crystal, symmetry, system, theory, remark, calculated band gap Eg [eV]
BeCdHgSe₃, P3m1, "+1% (0001) biaxial strain, out-of-plane dimension fixed", AM05, "doubtful: the run may have ended in a false, metastable or unconverged electronic or spin state", 0.00